Simulation summary

Within HSE06 hybrid DFT, Ta2S5 (C2/c) is found to have a theoretical band gap of 1.0 eV.

The neutral V_O defect (site 3 of 3) in FeTeO3F (P2_1/c) (48-atom supercell) was studied in HSE12 (remark: not the ground state; doubtful), where its theoretical maximum bandgap in the neighbourhood of the Fermi energy equals 1.424 eV.

Within DFT-LDA, Sc2Mo2BC2 (P1) (remark: doubtful: it includes the strain energy of another functional's geometry) is found to have a heat of formation of -0.4 eV/atom.

Sc4Rh2CuZn (R-3m) was studied in r2SCAN meta-GGA, where its D(E) averaged from about 0.4 eV below to about 0.4 eV above EF equals 0.597 states/eV per atom.

The N_O defect (site 1 of 3) in SiO2 (silicon(IV) oxide) (I4_1/amd) (6.25% N doping) was studied in HSE06 hybrid DFT, where its length of lattice vector a equals 7.124 Å, its c lattice constant equals 17.84 Å, its average distance from the impurity site to the 2 nearest atoms equals 1.695 Å and its relative change in volume per atom equals 0.528 %.

A neutral Mn vacancy (next to 6 Mn, 4 Ta and 4 V) in TaV2Mn3 (P4/mmm) (24-atom cell, from the pure elements) was studied in r2SCAN+rVV10, where its formation energy equals 2.3 eV.

A neutral O interstitial in Ta2W2VC5 (I4/mmm) (50-atom cell, from the pure elements) was studied in HSE06 hybrid DFT (remark: doubtful: it includes the strain energy of another functional's geometry), where its formation energy equals 2.5 eV.

a ScFeCo2Sb2(100) slab (Pmn2_1) (film thickness 8.3 Å) was studied in DFT-LDA (remark: doubtful: it includes the strain energy of another functional's geometry), where its surface energy equals 1.9 J/m2.

RuC4O4 (ruthenium tetracarbonyl) (Ibam) was studied in EV93, where its theoretical maximum bandgap in the neighbourhood of the Fermi energy equals 2.219 eV and its theoretical gap between the highest occupied and lowest unoccupied levels equals 2.219 eV.

Within BLYP, a neutral Cd vacancy in CdHg3Te4 (I-42m) (32-atom cell, from the pure elements) (remark: doubtful: it includes the strain energy of another functional's geometry) is found to have a formation energy of 1.3 eV.

A (110) thin film of Ti2TaMo3 (thickness ≈ 9 Å) was studied in vdW-DF2, where its WF equals 4.2 eV.

The C_P defect (site 1 of 6) in ordered In0.5Al0.5P (Pm) (1 in every 12 substituted) was studied in r2SCAN meta-GGA, where its length of lattice vector a equals 6.908 Å, its b-axis lattice constant equals 3.927 Å, its c lattice constant equals 9.786 Å, its average distance from the impurity site to the 4 nearest atoms equals 2.172 Å and its relative change in volume per atom equals -3.608 %.